Computed values

| Crystal | Space group | Case | Method | Result |
|---|---|---|---|---|
| Nb<sub>3</sub>Mn<sub>8</sub>Al | P3m1 | (0001) in-plane biaxial strain of -1% | PET-OMat-S (machine-learned potential) | energy relative to the unstrained cell 2.370 meV/atom; mean in-plane stress, positive in tension -2.997 GPa |
| GaAlNP | Pmm2 | ε_[100] = -0.75%, uniaxial | DFT-PBEsol | energy relative to the unstrained cell 0.514 meV/atom; uniaxial stress, positive in tension -1.380 GPa |
| CuAu-ordered AlGaAs2 | P-4m2 | +1.5% biaxial strain in the (110) plane | PBE+D3 | energy relative to the unstrained cell 3.431 meV/atom; mean in-plane stress, positive in tension 1.545 GPa |
| LaYAl2O6 | I-42m | -0.8% uniaxial strain along [100] | DFT-PBEsol | energy relative to the unstrained cell 0.680 meV/atom; uniaxial stress, positive in tension -2.516 GPa |
| Al<sub>2</sub>NP | P3m1 | (0001) in-plane biaxial strain of +0.5% | DFT-PBEsol | energy relative to the unstrained cell 0.510 meV/atom; mean in-plane stress, positive in tension 1.141 GPa |
| t-ZrO<sub>2</sub> | - | ε_[001] = +3%, uniaxial | PET-OMat-S (machine-learned potential) | energy relative to the unstrained cell 7.092 meV/atom; uniaxial stress, positive in tension 6.165 GPa |
| Sr<sub>2</sub>TiNbO<sub>6</sub> | P4/mmm | (110) in-plane biaxial strain of +2.4% | MACE-MPA-0 (machine-learned potential) | energy relative to the unstrained cell 15.09 meV/atom; mean in-plane stress, positive in tension 7.419 GPa |
| wurtzite GaP | - | (0001) in-plane biaxial strain of -0.5% | GFN1-xTB (tight binding) | energy relative to the unstrained cell 0.573 meV/atom; mean in-plane stress, positive in tension -0.820 GPa |
| Cd<sub>6</sub>S<sub>3</sub>Se<sub>2</sub>Te | P3m1 | (0001) in-plane biaxial strain of -0.75% | Stillinger-Weber (force field) | energy relative to the unstrained cell 1.098 meV/atom; mean in-plane stress, positive in tension -0.882 GPa |
| Mg2ZrO4 | Imma | +1% uniaxial strain along [010] | rigid-ion Morse (force field) | energy relative to the unstrained cell 0.834 meV/atom; uniaxial stress, positive in tension 2.215 GPa |
| Fe<sub>3</sub>Ni<sub>5</sub> | Pmm2 | under biaxial strain of +1% in the (001) plane, other dimensions fixed | MEAM (force field) | energy relative to the unstrained cell 2.833 meV/atom; mean in-plane stress, positive in tension 3.890 GPa |
| IrCoGeSi | P2<sub>1</sub> | ε_[001] = -2%, uniaxial | DFT-PBEsol | energy relative to the unstrained cell 1.713 meV/atom; uniaxial stress, positive in tension -2.269 GPa |